Computed values

With SevenNet-0+D3(BJ) (machine-learned potential), we obtain for Zn2PbO4 in Fd-3m, #227 a lowest optical phonon frequency at Γ (imaginary shown as negative) of 89.79 cm-1.

Calculations on GeSi3C4 in P3m1, #156 with DFT-PBEsol yield a lowest optical phonon frequency at Γ (imaginary shown as negative) of 146.2 cm-1 and an average ε_∞ of 7.374.